Computed values

Compound	Case	Theory	Remark	E<sub>B</sub>(Zn 2p3/2) (adsorbate-free surface E<sub>vac</sub> = 0, calibrated to one experimental line) [eV]
ZnO(10-10) (wurtzite), fluorinated, 11.9 F per square nanometre	surface Zn atom (bonded to O and 2 F, and to 2 F of the adsorbate; 2.7 Å below the adsorbate-free surface's top heavy atom) beside reacted F2 (split into 2 × F (on Zn)), adsorbed at a surface density of 0.75 × 10¹⁴ per cm²	PBEsol ΔSCF on r2SCAN+rVV10 geometries	its lab check passed, but had no case like this; the surface is metastable, as it has a lower form; its calibration, in a metal, may not carry over; other products may be lower	1028.62